{"formula": "θ-Al2O3", "case": "Hf_Al-H_i pair, Cs geometry, charge q = -2", "xc": "PBEsol at r²SCAN's lattice", "⟨d(H–Al)⟩ (defect H, 2 neighbors, 100-site cell, 1 k-point) [angstrom]": 1.777}